Computed values

Formula & Symmetry & Case & Method & Largest lasting moment of a d shell in the paramagnet [μB] & Largest instantaneous moment of a d shell [μB] \\
\hline
tetragonal Ti$_5$Cr$_3$N$_8$ & P4mm & C on the N site (C$_{N}$) (site 7 of 8), with 6.25% carbon & PBEsol+DMFT & 2.105 & 2.618 \\